| compound | symmetry | case | lab value | functional | remark | result |
|---|---|---|---|---|---|---|
| TiVGe | #129 | As substitutional on Ge (As_{Ge}), substitution level 1/8 | - | r2SCAN meta-GGA | - | cell length a 3.570 Å; c 7.029 Å; mean dopant–neighbour distance over the 9 closest atoms 2.595 Å; ΔV/V (per-atom volumes) -0.195 % |
| Cu2InO4 | #88 | - | - | r2SCAN meta-GGA | - | cell length a 5.495 Å; c 9.531 Å |
| PbSnS2 | #2 | - | - | r2SCAN meta-GGA | doubtful: the cell's symmetry or starting geometry may have kept it from a lower structure | cell length a 4.169 Å; b-axis lattice constant 7.217 Å; c 7.237 Å |
| YSi3 | #139 | - | - | r2SCAN meta-GGA | - | cell length a 7.212 Å; c 10.87 Å |
| MgLa2Y | P4mm | Ta substituting for Y, 1 in 8 | - | r2SCAN meta-GGA | - | cell length a 3.716 Å; c 9.227 Å; mean dopant–neighbour distance over the 12 closest atoms 3.376 Å; ΔV/V (per-atom volumes) -2.886 % |
| InAl4AsSb4 | #160 | - | - | r2SCAN meta-GGA | - | cell length a 4.352 Å; c 53.37 Å |
| Y3Au2Ag3 | P-62m | - | - | r2SCAN meta-GGA | - | cell length a 7.469 Å; c 3.749 Å; density 9.025 g/cc; average nearest-neighbor distance 2.940 Å; minimum interatomic distance 2.912 Å |
| KCu2TaSe4 | #6 | - | - | r2SCAN meta-GGA | - | cell length a 5.673 Å; b-axis lattice constant 7.745 Å; c 9.975 Å |
| wolframite-type InTaO4 | - | Cu substitutional on Ta (CuTa), substitution level 1/4 | - | HSE06 hybrid DFT | - | cell length a 4.803 Å; b-axis lattice constant 5.728 Å; c 5.130 Å; mean dopant–neighbour distance over the 6 closest atoms 1.898 Å; ΔV/V (per-atom volumes) -2.596 % |
| FeNi6Ge | #123 | Pt substitutional on Fe (PtFe), substitution level 1/4 | - | r2SCAN meta-GGA | - | cell length a 3.550 Å; c 7.053 Å; mean dopant–neighbour distance over the 12 closest atoms 2.539 Å; ΔV/V (per-atom volumes) 1.214 % |
| Sr2ZrS2Te2 | #139 | - | - | HSE06 hybrid DFT | - | cell length a 4.945 Å; c 17.00 Å; density 4.682 g/cc; average nearest-neighbor distance 2.840 Å; mean interatomic distance between strontium and its 9 nearest neighbouring atoms 3.435 Å |
| Y3Sc2AlPN5 | P1 | middle pair | - | r2SCAN meta-GGA | - | cell length a 6.715 Å; b-axis lattice constant 6.820 Å; c 7.821 Å; minimum P–P separation 3.208 Å |
| Nb4AlC3 | #194 | - | a = 3.123, c = 24.109 Å (413 MAX phase) | r2SCAN meta-GGA | - | cell length a 3.140 Å; c 24.29 Å |
| AgRu | R-3m | - | - | r2SCAN meta-GGA | - | cell length a 2.724 Å; c 14.22 Å; density 11.39 g/cc; average nearest-neighbor distance 2.724 Å; minimum interatomic distance 2.724 Å |
| CaMg2Pt | #62 | In substitutional on Mg (InMg), substitution level 1/16 | - | r2SCAN meta-GGA | - | cell length a 7.927 Å; b-axis lattice constant 7.931 Å; c 5.667 Å; mean dopant–neighbour distance over the 12 closest atoms 3.162 Å; ΔV/V (per-atom volumes) 0.038 % |
| Ta4Pt | #87 | - | - | r2SCAN meta-GGA | - | cell length a 7.135 Å; c 3.412 Å; density 17.57 g/cc; average nearest-neighbor distance 2.824 Å; minimum interatomic distance 2.818 Å |